Calculated properties

1. gaseous InMe(CH2SiMe3), name: methyl(trimethylsilylmethyl)indium: ωB97M-V//ωB97X-D3(BJ) (remark: not checked against measurements) adiabatic ionisation potential (AIP) 5.60 eV
2. BaSnO3 in its perovskite form, (110) film at -2% biaxial strain, space group Imma, pseudocubic axes a ≤ b: DFT (PBEsol) (remark: the same calculation in r2SCAN+rVV10 missed its lab check; functionals give different space groups; r2SCAN+rVV10 missed a lab check of how strain shifts anatase's soft mode) soft TO mode frequency for E ∥ a 132 cm⁻¹, soft-mode wavenumber along b 132 cm⁻¹, polar soft-mode frequency ωSM along c 135 cm⁻¹, fraction of the a-axis ionic permittivity due to the soft mode 0.12, Δε_soft/ε_ion along b 0.12, relative weight of the soft mode in the phonon part of the permittivity (E ∥ c) 0.29
3. gas-phase dissociative ionization e⁻ + SnCl4(py) → SnCl3(py)⁺ + Cl + 2 e⁻, py: pyridine: PBE0-D3(BJ)//ωB97X-D3(BJ) (remark: not checked against measurements) thermochemical threshold at 0 K 9.73 eV
4. polar o-Hf0.5Zr0.5O2 with 12.5% of the cations replaced by Ga and 3.12% of the O sites left vacant as compensation, (111) film at +2% biaxial strain, one quasi-random Hf14Zr14Ga4O62 cell: r2SCAN+rVV10 (remark: not checked against measurements; the polar phase is strongly distorted) εr^S (static, mean) 28.8, κ along the surface normal of the film (static, fixed strain) 29.3, tr(ε∞)/3 4.71, static dielectric constant along the long a axis at fixed strain 20.1, εb at fixed strain (static) 29.4, static k value along the polar c axis at fixed strain 36.8
5. a-InGaZnO4 at a low density of 5.53 g/cm³, Zn atom (bonded to 4 O; 3.04 Å from the defect) at interstitial H (charge -1; as a hydroxyl; nearest metals Ga at 2.4 Å, In at 2.6 Å, In at 2.8 Å, Ga at 2.8 Å and In at 2.8 Å): r2SCAN meta-GGA (remark: such values missed their lab check; a learned potential made the glass; the structure isn't a minimum in HSE06; metals trap two of the electrons, and in HSE06 such forms are almost never as stable as charge +1; includes a lasting rearrangement of the glass) ⁶⁷Zn C_Q -21.7 MHz, quadrupolar asymmetry parameter ηQ 0.53
6. ferroelectric LiNbO3 [R3c], As_Nb, with the pure elements as reservoirs: HSE06 hybrid DFT (remark: a hybrid suits this metal reservoir poorly; not checked against measurements) defect formation energy E^f for a mid-gap Fermi level 6.25 eV, defect charge state q (EF at midgap) 0.00 e, formation energy (charge +4, Fermi level at VBM) 0.56 eV, formation energy (charge +2, Fermi level at VBM) 3.39 eV, formation energy (charge 0, Fermi level at VBM) 6.25 eV, formation energy (charge -2, Fermi level at VBM) 13.44 eV
7. Co [P63/mmc], free-standing (10-10) slab, 1.06 nm thick,, 10 atomic layers, both faces Co-terminated and cut 0.71 Å above the next layer: r2SCAN on rescaled PBEsol geometries (remark: this method missed its lab check on elements' work functions) WF 4.74 eV
8. CH3N(CH)CH2CH2N(CH3)CH3(ads) → CH3N(C)CH2CH2N(CH3)CH3(ads) + H(ads) on NiAl(110) with mixed Al/Ni termination: optB88-vdW//rev-vdW-DF2 (remark: the same calculation in rev-vdW-DF2 missed its lab check) intrinsic activation energy of the surface step, from the adsorbed reactant 0.88 eV